Computed values

When Y3PdZn2 (P-3m1) is calculated with PET-OMAD-S (machine-learned potential), the volume per atom is 21.4 A^3/atom. When AlGa2PO7 (Cm, No. 8) is calculated with DFT (r2SCAN), the ε_∞ (isotropic average) is 3.056 and the mean long-wavelength refractive index is 1.748. We ran PET-OMat-S (machine-learned potential) on ThCr2Si2-type SrCo2Si2 (remark: without LO-TO splitting) and found that its maximum zone-center phonon frequency (no LO-TO splitting) is 382 cm^-1. When BaCa2Br6 (P-31m, No. 162) (uniaxially strained by +2.4% along [0001]) is calculated with hybrid DFT (HSE06), the length of lattice vector a is 7.416 Å, the unit-cell edge length c is 7.137 Å, the calculated density is 3.404 g/cc, the average nearest-neighbor distance is 2.945 Å, the shortest Br–neighbor distance in the first coordination shell is 2.906 Å and the distance from Br to its farthest first-shell neighbor is 3.264 Å. When CaMgTl2Br3Cl3 (P1, No. 1) is calculated with N12 (remark: doubtful: it includes the strain energy of another functional's geometry), the energy of mixing ΔE_mix (reference states: CaMgTl2Cl6 and CaMgTl2Br6, both in space group R-3) is -1.833 meV/atom. We ran DFT (LDA) on CdSiPBi (I212121, No. 24) (uniaxially strained by +2.4% along [010]) (remark: without LO-TO splitting) and found that its maximum zone-center phonon frequency (no LO-TO splitting) is 424 cm^-1. We ran DFT (LDA) on ZrRhPdAu (Pmmm, No. 47) (uniaxially strained by -0.8% along [010]) and found that its DOS within ~0.2 eV of E_F is 0.193 states/eV per atom and its average Fermi velocity is 3.589 10⁵ m/s. We ran PBE0 on SnPb2O4 (P1, No. 1) (+1.5% biaxial strain parallel to (001)) and found that its computed direct band gap is 3.588 eV. When ordered AlP0.75As0.25 (R-3m, No. 166) is calculated with DFT (LDA), the DOS within ~0.2 eV of E_F is 0.302 states/eV per atom. When NiAs-type PtSn (P63/mmc) (+0.75% biaxial strain in the (0001) plane) is calculated with revTPSS, the DOS within ~0.2 eV of E_F is 0.357 states/eV per atom, the average Fermi velocity is 10.09 10⁵ m/s, the strain energy is 2.023 meV/atom and the mean biaxial stress (tension positive) is 2.029 GPa. We ran DFT (r2SCAN) on Pt3Mg (Pm-3m) and found that its lowest ω_opt(Γ) (< 0 if imaginary) is 117.2 cm^-1. When CaCdCu4O6 (Pmm2, No. 25) (-3% biaxial strain parallel to (100)) is calculated with PET-OMAD-S (machine-learned potential), the strain energy is 5.880 meV/atom and the mean biaxial stress (tension positive) is -2.762 GPa.